First-principles data

compound & space group & case & functional & surface energy [J/m2] \\
\hline
MgPdTe & F-43m & (210) surface & r2SCAN & 0.7 \\
PtAg2(001) & C2/m, monoclinic & - & r²SCAN+rVV10 & 1.4 \\
LiZnTi4O8(100) & F-43m, cubic & - & r2SCAN & 1.0 \\
K2PbSnBr2Cl4(10-1) & P21/c, monoclinic & - & r²SCAN+rVV10 & 0.3 \\
ScCu24Al7 & Fm-3m & (100) surface & r2SCAN & 1.8 \\
strontium pyrotantalate(010) & Cmcm, orthorhombic & - & r2SCAN & 0.6 \\
Fe3AlSi5(001) & Cmm2, orthorhombic & treated as non-magnetic & r2SCAN & 2.3 \\
Ta14Nb8HgBi4(001) & P4/mmm, tetragonal & - & r2SCAN & 0.1 \\